hexagonal Au3Ag2In3 (space group P6_3/mcm), (10-11) surface plane, film thickness 11.0 Å
functional: GGA-PBEsol
N(E) within ~0.2 eV of EF: 0.346 states/eV per atom

hexagonal Y6PtIn2 (space group P-62m), Ge replacing In (Ge_In), 1 out of 6
functional: mBEEF
substitution energy: -0.3 eV

orthorhombic AgCuAu2Sn2 (space group Immm)
functional: r²SCAN
cell length a: 4.033 Å
unit cell dimension b: 4.220 Å
c-axis lattice parameter: 13.55 Å
D_calc: 11.56 g/cc
mean nearest-neighbour (NN) spacing: 2.749 Å
closest atom–atom distance: 2.735 Å

Sc6Sb5Se (space group C2/m), (010) surface, 12.2 Å film
functional: GGA-PBEsol
E_vac − EF: 4.2 eV

rhombohedral Y2Pt6Si (space group R-3m)
functional: PET-OMAD-S (machine-learned potential)
ΔEf: -1.1 eV atom⁻¹

TaCrP (space group P31m)
functional: r²SCAN
remark: doubtful: the cells may be in different spin or electronic states, so their differences needn't come from the stated change
highest spin magnetic moment among all atomic sites: 0.000 μ_B

tetragonal Co2PtNi2 (space group I4/mmm), (110) surface plane, film thickness 7.3 Å
functional: r²SCAN
N(E) within ~0.2 eV of EF: 1.071 states/eV per atom
spin polarization P close to the Fermi level: -69.03 %
highest spin magnetic moment among all atomic sites: 2.099 μ_B

tetragonal PdPt2Si2 (space group P4/mbm)
functional: GGA-PBEsol
N(E) within ~0.4 eV of EF: 0.175 states/eV per atom
modulus of rigidity (Hill average): 45.29 GPa
E_Hill: 127.0 GPa
c11: 271.1 GPa
c12: 191.8 GPa
c13: 193.4 GPa